DFT results

In₂O₃ in the amorphous phase, In atom (with a share of the trapped electrons; neighbours O at 2.10, 2.18 and 2.26 Å; nearest metal In at 2.85 Å; 2.63 Å from the defect) at interstitial H (charge -1; as a hydroxyl; nearest metals In at 2.6 Å, In at 2.7 Å, In at 2.8 Å, In at 3.5 Å and In at 3.6 Å) / r2SCAN ΔSCF (remark: not checked against measurements; a learned potential made the glass; the structure isn't a minimum in HSE06; it may ionize in a larger cell; metals trap two of the electrons, and in HSE06 such forms are almost never as stable as charge +1; includes a lasting rearrangement of the glass; without the cell's charged background, about 0.2 eV higher per unit of positive charge) / In 3d chemical shift in binding energy, referenced to the average of all In sites in the defect-free film -0.15 eV
amorphous In-Zn oxide (In:Zn = 1:5), In atom (neighbours O at 2.13, 2.14, 2.15, 2.16, 2.21 and 2.29 Å; nearest metal Zn at 3.04 Å), defect-free, quenched sample 5 / HSE06 ΔSCF on r2SCAN geometries (remark: not checked against measurements; a learned potential made the glass) / In 3d chemical shift in binding energy, referenced to the average of all In sites in the defect-free film -0.44 eV